First-principles data

Within r2SCAN+rVV10, a surface O atom (bonded to 2 H; accepting 2 H bonds from O, donating an H bond to F; 2.3 Å above the adsorbate-free surface's top heavy atom) beside reacted HF (split into F (on Mg) and H2O (with OH from the slab, with no bond to the surface)) on hydroxylated MgO(111) surface with 13.1 bridging OH groups per nm² (coverage 1.09 per nm²) (remark: other products may be lower) is found to have a shortest O–H bond of 0.96 Å, a largest bonded O–H distance of 0.98 Å, a shortest accepted hydrogen-bond distance r(H···A) with O as donor of 2.24 Å and a hydrogen-bond distance from the donated H to the F acceptor of 1.69 Å.